{"compound": "ordered Cs0.25K0.75Au", "space_group": "Im-3m", "method": "DFT (PBEsol)", "formation energy from the elements [eV/atom]": -0.11}